Simulation summary

r2SCAN meta-GGA run on SrPd2Si2 (I4/mmm) finished: average 700–1350 nm optical absorption per particle volume for a small spherical nanoparticle in water = 6.3 μm² per μm³, average 400–700 nm optical absorption per particle volume for a small spherical nanoparticle in water = 33.5 μm² per μm³
PBE, from the optical spectrum run on KPd2Si2 (I4/mmm), wavelength: 633, thickness: 10 finished: Drude plasma energy ħω_p = 5.33 eV
r2SCAN meta-GGA run on IrHoGe₂ (Immm) finished: ΔHf = -0.87 eV atom⁻¹
derived from harmonic phonons (r2SCAN+U, with PBE+U's Born charges) run on layered lithium iron(III) oxide finished: harmonic CV per unit volume at 298 K from r2SCAN with a Hubbard U correction = 3.52 MJ/(m³·K)
r2SCAN meta-GGA run on Pb₈In₄Hg₄La (I4/m) finished: atomic volume = 28.7 A^3/atom
PBEsol, Reuss's bound at 300 K run on PaCsO₃ (Pm-3m) finished: Reuss lower bound on the bulk modulus at T = 300 K from GGA-PBEsol = 137 GPa
r2SCAN meta-GGA run on calcium carbonate (CaCO₃) (R32) finished: B0 = 82 GPa, modulus of rigidity (G) = 22 GPa, elastic modulus = 62 GPa [observed: CaCO3 (R-3c): Young's modulus 88.3 GPa (polycrystal, compacted powder, extrapolated to zero porosity, four-point beam bending); CaCO3 (calcite, R-3c): bulk modulus 76.8 GPa (isotropic polycrystalline average), shear modulus 30.7 GPa]
r2SCAN meta-GGA run on MgCa₂AsN (Ima2) finished: ion-clamped dielectric constant = 7.76, min ω_opt(Γ) = 40 cm^-1, wavenumber of the highest vibrational mode at the Brillouin zone center with TO–LO splitting = 528 cm^-1, mean polar phonon frequency = 146 cm^-1
r2SCAN meta-GGA run on HgPb₂O₂Br₂ (C2/m) finished: ion-clamped dielectric constant = 5.47
an independent-particle absorption spectrum (r2SCAN, shifted to HSE06's gap) run on zircon-type lutetium orthophosphate (I4₁/amd), gap: HSE06, wavelength: 589, thickness: 500 finished: calculated energy of the absorption threshold above the fundamental gap = 0.44 eV, spread in the absorption edge across light polarizations = 0.10 eV, α(589 nm) = 0.00 per μm, photovoltaic efficiency limit for an absorber thickness of 500 nm = 0.0 %, refractive index n (λ = 589 nm) = 1.78, birefringence at a wavelength of 589 nm = 0.068 [observed: refractive index 1.675 (at 589 nm, in the basal plane)]
the Bethe-Salpeter equation (on r2SCAN's bands) run on cristobalite-type boron phosphate, gap: G0W0 finished: Bethe-Salpeter binding energy Eb of the first singlet exciton = 1.386 eV, splitting between the lowest singlet and the lowest bright exciton = 676 meV, energy of the first non-dark singlet exciton relative to the lowest singlet = 568 meV, ΔEST = 457.4 meV
r2SCAN+rVV10 run on hexagonal lanthanum(III) bromide (P6₃/m) finished: D_calc = 5.08 g cm⁻³, decomposition energy (negative if stable) = -267 meV per atom, cohesive energy per atom = 4.47 eV atom⁻¹ [observed: density 5.1 g/cm³ (hexagonal, 298 K), cohesive energy 4.32 eV per atom (heats of formation)]